DFT results

According to r²SCAN+rVV10, the (20-1) Cs2SnSe3 surface (C2/m) has a surface energy of 0.22 J/m². According to r²SCAN+rVV10, (C5H9N4)(CH3O3S)·H2O (P-1) has a shear modulus of 4 GPa and a Young's modulus of 12 GPa.